First-principles data

Compound; System; Theory; Remark; Isotropic part of the ²⁹Si hyperfine tensor [MHz]; Axial component b of the ²⁹Si hyperfine tensor (A∥ = a + 2b) [MHz]
4H-silicon carbide; Ta-for-Si substitution, 4H polytype, charge -1, spin 1, on the quasi-cubic site of Si, about C3v symmetry, nucleus: Si with 4 C at 1.83 to 1.90 Å, 3.14 Å from the atom with the most spin, mean of 6 alike; DD-PBE0 on HSE06 geometries; the isotropic part lacks core polarization; -27.1; -1.13
c-silicon; substitutional Te adjacent to substitutional Au, charge +1, spin 1, about C3v symmetry, nucleus: Si with 4 Si at 2.34 to 2.36 Å, 3.86 Å from the atom with the most spin, mean of 6 alike; r2SCAN on HSE06 geometries; "the ground state is unsure; the isotropic part lacks core polarization"; -8.77; -2.08